DFT results

formula; system; functional; remark; result
suspended 5-cation-layer-thick membrane cut parallel to the (011) plane of polar orthorhombic HfO2 (Pmn2_1); hkl for a 3.4 × 5.1 × 3.8 Å cell, 1 × (F⁻ added on the + face, O → F on the − face) per 43 Å² cell; r²SCAN+rVV10; "not checked against measurements; it may have no barrier to the lower form; only metastable"; "avg. F bond length (F CN = 2, negative polar face) 2.12 Å; average Bader charge of 2-fold cation-coordinated fluorine at the negatively polarized surface -0.76 e; avg. O bond length (O CN = 2, negative polar face) 1.97 Å; average Bader charge of 2-fold cation-coordinated oxygen at the negatively polarized surface -1.23 e; avg. O bond length (O CN = 3, negative polar face) 2.13 Å; average Bader charge of 3-fold cation-coordinated oxygen at the negatively polarized surface -1.32 e"
freestanding (001)-oriented Hf0.5Zr0.5O2 thin film 8 cation layers thick, cut from the ferroelectric orthorhombic Pca2_1 phase; polar axis [001], Hf planes alternating with Zr planes, adsorbed F⁻ (positive face) and F on O sites (negative face), each at a coverage of 1 per 26 Å²; r²SCAN+rVV10; not checked against measurements; "mean d(M–F_2c) at the P⁺ surface 2.28 Å; mean Bader charge q_B of μ_2-F at the surface on the positive side of the polarization -0.78 e; mean d(M–O_2c) at the P⁺ surface 1.98 Å; mean Bader charge q_B of μ_2-O at the surface on the positive side of the polarization -1.27 e; mean d(M–O_4c) at the P⁺ surface 2.19 Å; mean Bader charge q_B of μ_4-O at the surface on the positive side of the polarization -1.35 e"